Computed values

## ordered RuGa0.5Al0.5 (P4/mmm)
DFT (PBEsol) results
lowest optical phonon at the zone centre (negative if imaginary): 146.1 cm⁻¹
resistivity from phonons at 300 K (in the basal plane): 8.349 μΩ cm
resistivity from phonons at 300 K (along c): 8.578 μΩ cm
electron-phonon coupling constant λ: 0.369
electrons' mean free path at 300 K: 7.495 nm

## In3Nb (I4/mmm)
SCAN results
density of states within about 0.2 eV of the Fermi level: 0.168 states/eV per atom
mean Fermi velocity: 3.105 10⁵ m/s

## ordered In0.4Al0.6As0.6P0.4 (R3m)
r2SCAN meta-GGA results
volume: 24.0 Å³ per atom

## Sn2Si3 (Cm)
PET-OMat-S (machine-learned potential) results
volume: 25.8 Å³ per atom

## BaF6Ti (R-3m), uniaxial strain ∥ [11-20]: +1.2%
DFT (PBEsol) results
mean electronic relative permittivity: 2.685
long-wavelength refractive index (mean over directions): 1.639

## As3In4N (P3m1), P = 6 GPa
DFT-LDA results
density of states within about 0.2 eV of the Fermi level: 0.101 states/eV per atom

## MoPb2 (I4/mcm)
HSE06 hybrid DFT results
density of states within about 0.4 eV of the Fermi level: 0.344 states/eV per atom
shear modulus (Hill average): 76.42 GPa
Young's modulus (Hill average): 186.5 GPa
elastic constant C11: 208.2 GPa
elastic constant C12: 44.69 GPa
elastic constant C13: 65.03 GPa

## As2BeGe2P2Zn (P1)
HSE06 hybrid DFT results
density: 4.498 g/cm³
mean distance to the nearest neighbour: 2.269 Å
lattice constant a: 5.427 Å
lattice constant b: 5.428 Å
lattice constant c: 6.619 Å
mean distance from Be to its 4 nearest neighbours: 2.233 Å

## AsB2Ga4N4P (Cm)
SCAN results
remark: doubtful: it includes the strain energy of another functional's geometry
formation energy: -0.42 eV per atom

## BaO3Sn (R-3c)
DFT (PBEsol) results
density: 7.205 g/cm³
mean distance to the nearest neighbour: 2.222 Å
lattice constant a: 5.831 Å
lattice constant c: 14.28 Å
mean distance from the Ba site to its 3 nearest neighbours: 2.860 Å
measured: BaO3Sn (Pm-3m): density = 7.238 g/cm³

## Ra2LaMoO6 (Fm-3m), -1.5% biaxial strain in the (001) plane
DFT (PBEsol) results
lowest optical phonon at the zone centre (negative if imaginary): -82.72 cm⁻¹

## Y5Ge (C2/m)
HSEsol results
remark: doubtful: the average over energy may be far from the value at the Fermi level itself, and can even change the other way
density of states within about 0.2 eV of the Fermi level: 1.105 states/eV per atom